Within r²SCAN+rVV10, a surface Si atom (bonded to H, 3 Co and 3 Si, and to Si of the adsorbate; 0.1 Å below the adsorbate-free surface's top heavy atom) beside intact adsorbed SiH3 on clean Si-Co-Si trilayer-terminated CoSi<sub>2</sub>(111) (coverage 0.91 per nm²) is found to have a bond length Si-H of 1.66 Å, a shortest bond length Si-Co of 2.24 Å, a longest bond length Si-Co of 2.28 Å, a shortest bond length Si-Si of 2.55 Å, a longest bond length Si-Si of 2.59 Å and a bond length Si-Si (to the adsorbate) of 2.45 Å. Within r²SCAN+rVV10, a Si atom (in SiH3; bonded to 3 H, and to Si of the surface) of reacted SiH2 (turned into SiH3 (with H from the slab, on Si)) on Si(111), with one H on each top Si atom (coverage 0.87 per nm²) (remark: other products may be lower) is found to have a bond length Si-H of 1.49 Å, a bond length Si-Si (to the surface) of 2.34 Å and a height above the adsorbate-free surface's top heavy atom of 2.4 Å. Within r²SCAN+rVV10, a Si atom (in ClH2Si; bonded to 2 H and Cl, and to 5 Cu of the surface) of the adsorbed product of the step SiH2Cl2 → SiH2Cl* + Cl* on clean Cu(110) surface (coverage 0.93 per nm²) (remark: the product may have lower forms) is found to have a bond length Si-H of 1.62 Å, a bond length Si-Cl of 2.08 Å, a shortest bond length Si-Cu (to the surface) of 2.34 Å, a longest bond length Si-Cu (to the surface) of 2.66 Å and a height above the adsorbate-free surface's top heavy atom of 1.2 Å.